Fm-3m KBr(100) on C2/c Y2SiO5(10-1) by r2SCAN+rVV10 with HSE06 band edges => VBO (KBr relative to Y2SiO5) 0.306 eV, CBO (KBr relative to Y2SiO5) -0.738 eV
film of P-3m1 Er2O2Se(0001) on Fm-3m CaF2(111) by r2SCAN+rVV10 with HSE06 band edges (remark: 4f levels left out) => VBO (Er2O2Se relative to CaF2) 5.03 eV, CBO (Er2O2Se relative to CaF2) -1.49 eV
P4/nmm LaOBr(001) on Pn-3m Cu2O(110) by r2SCAN+rVV10 with HSE06 band edges => VBO (LaOBr relative to Cu2O) -3.65 eV, CBO (LaOBr relative to Cu2O) -0.582 eV
film of Cmcm CaSO4(001) on Pbcn MgTe2O5(010), lattice match 2 by r2SCAN+rVV10 with HSE06 band edges => VBO (CaSO4 relative to MgTe2O5) -1.77 eV, CBO (CaSO4 relative to MgTe2O5) 3.18 eV
film of Fm-3m NaCl(110) on I4/mmm Bi2O2Se(103) by r2SCAN+rVV10 with HSE06 band edges => VBO (NaCl relative to Bi2O2Se) -2.82 eV, CBO (NaCl relative to Bi2O2Se) 2.92 eV
film of Fm-3m SrCl2(110) on I-42d CuInS2(101) by r2SCAN+rVV10 with HSE06 band edges => VBO (SrCl2 relative to CuInS2) -2.88 eV, CBO (SrCl2 relative to CuInS2) 2.58 eV
film of Fm-3m NaI(100) on Fm-3m CaTe(100) by r2SCAN+rVV10 with HSE06 band edges => VBO (NaI relative to CaTe) -1.92 eV, CBO (NaI relative to CaTe) 0.527 eV
film of P63/mmc K3P(0001) on Cmc21 Zn2PN3(100) by r2SCAN+rVV10 with HSE06 band edges => VBO (K3P relative to Zn2PN3) 1.61 eV, CBO (K3P relative to Zn2PN3) -1.73 eV
Fd-3m MgAl2O4(100) on F-43m InP(100), fit 2 by r2SCAN+rVV10 with HSE06 band edges => VBO (MgAl2O4 relative to InP) -3.11 eV, CBO (MgAl2O4 relative to InP) 2.78 eV
P41212 SiO2(001) on P42/mnm SnO2(100) by r2SCAN+rVV10 with HSE06 band edges => VBO (SiO2 relative to SnO2) 0.0324 eV, CBO (SiO2 relative to SnO2) 4.74 eV
film of I4/mmm Ba2SnO4(001) on F-43m CdTe(100) by r2SCAN+rVV10 with HSE06 band edges => VBO (Ba2SnO4 relative to CdTe) -1.70 eV, CBO (Ba2SnO4 relative to CdTe) 1.43 eV
Fm-3m KF(100) on I4/mmm K2HgO2(001) by r2SCAN+rVV10 with HSE06 band edges => VBO (KF relative to K2HgO2) -2.98 eV, CBO (KF relative to K2HgO2) 2.13 eV
film of Fm-3m LiBr(100) on Aem2 Bi2TeO5(100) by r2SCAN+rVV10 with HSE06 band edges => VBO (LiBr relative to Bi2TeO5) -0.0124 eV, CBO (LiBr relative to Bi2TeO5) 3.03 eV
film of Pm-3m SrTiO3(100) on P63/mmc MoS2(0001) by r2SCAN+rVV10 with HSE06 band edges => VBO (SrTiO3 relative to MoS2) -1.19 eV, CBO (SrTiO3 relative to MoS2) 0.701 eV
Pnma YF3(010) on F-43m InAs(110) by r2SCAN+rVV10 with HSE06 band edges => VBO (YF3 relative to InAs) -5.89 eV, CBO (YF3 relative to InAs) 4.13 eV
film of Fm-3m LiCl(100) on Pm-3m K3AuO(110), lattice match 2 by r2SCAN+rVV10 with HSE06 band edges => VBO (LiCl relative to K3AuO) -4.22 eV, CBO (LiCl relative to K3AuO) 2.27 eV
I4/mmm BaO2(001) on Fd-3m Si(100) by r2SCAN+rVV10 with HSE06 band edges => VBO (BaO2 relative to Si) -3.62 eV, CBO (BaO2 relative to Si) -0.882 eV
film of F-43m GaAs(111)B on P-3m1 La2O3(0001) by r2SCAN+rVV10 with HSE06 band edges => VBO (GaAs relative to La2O3) 2.57 eV, CBO (GaAs relative to La2O3) -1.39 eV
film of Pm-3m SrTiO3(110) on P-4m2 Ga2AsP(100) [zincblende (110)], lattice match 4 by r2SCAN+rVV10 with HSE06 band edges => VBO (SrTiO3 relative to Ga2AsP) -1.99 eV, CBO (SrTiO3 relative to Ga2AsP) -0.413 eV
film of I-42m Zr3GeO8(001) on Fm-3m NdN(100) by r2SCAN+rVV10 with HSE06 band edges (remark: 4f levels left out) => VBO (Zr3GeO8 relative to NdN) -2.86 eV, CBO (Zr3GeO8 relative to NdN) 2.36 eV
film of P42/mnm TiO2(110) on C2/c Ta2O5(110) by r2SCAN+rVV10 with HSE06 band edges => VBO (TiO2 relative to Ta2O5) -0.639 eV, CBO (TiO2 relative to Ta2O5) -1.95 eV
Fm-3m LiH(100) on I4/mmm K2MgH4(001) by r2SCAN+rVV10 with HSE06 band edges => VBO (LiH relative to K2MgH4) 0.224 eV, CBO (LiH relative to K2MgH4) -0.417 eV
film of Fm-3m Ba2MgWO6(100) on C2/m Al2O3(100) by r2SCAN+rVV10 with HSE06 band edges => VBO (Ba2MgWO6 relative to Al2O3) -0.293 eV, CBO (Ba2MgWO6 relative to Al2O3) -2.64 eV
Fm-3m NaF(100) on F-43m ZnS(110) by r2SCAN+rVV10 with HSE06 band edges => VBO (NaF relative to ZnS) -3.33 eV, CBO (NaF relative to ZnS) 2.10 eV